Simulation summary

compound, space group, experiment, method, remark, formation energy [eV/atom]
trigonal InGa₃N₃As, P3m1, -, DFT (PBEsol), -, -0.17
orthorhombic SnO, Pmn2₁, "SnO (tetragonal, P4/nmm): formation enthalpy = -286 kJ/mol", DFT-LDA, doubtful: it relaxed to a cell whose proportions differ from the given one's by over 8%, -1.40
tetragonal HgP₂, P4₃2₁2, -, DFT (PBE), doubtful: it includes the strain energy of another functional's geometry, 0.00
monoclinic VSnTe₄, P2/m, -, MACE-MPA-0 (machine-learned potential), not the ground state; doubtful: it includes the strain energy of another functional's geometry, -0.22
Ge2Bi2S5, Cm, -, DFT-LDA, doubtful: it includes the strain energy of another functional's geometry, -0.35
trigonal InAl₂N₃, P3m1, -, DFT (PBE), doubtful: it includes the strain energy of another functional's geometry, -0.76
monoclinic Ti₄MoAl₃, Cm, -, DFT (PBEsol), -, -0.26
tetragonal KLaZr₂O₆, P4/mmm, -, DFT (PBE), doubtful: it includes the strain energy of another functional's geometry, -3.28
orthorhombic AlBN₂, Amm2, -, DFT-LDA, doubtful: it includes the strain energy of another functional's geometry, -1.08
monoclinic HfZr₂VN₄, C2/m, -, PET-OMat-S (machine-learned potential), -, -1.59
In6N2As3Sb, P3m1, -, PBEsol+D3, -, 0.03
tetragonal SrCaTiSnO₆, P4mm, -, SevenNet-l3i5+D3(BJ) (machine-learned potential), -, -2.72
wurtzite LiCl, -, "LiCl (Fm-3m): formation enthalpy = -408.6 kJ/mol, or -2.117 eV/atom (298 K)", DFT (PBE), -, -1.89
ZnGe2SnO5, P3m1, -, SevenNet-0 (machine-learned potential), doubtful: it includes the strain energy of another functional's geometry, -1.18
CaB6, Pm-3m, formation enthalpy = -28.6 kcal/mol (298 K), MACE-MPA-0 (machine-learned potential), -, -0.42
spinel Y₂CdSe₄, Fd3̄m, -, PET-OMat-S (machine-learned potential), -, -1.53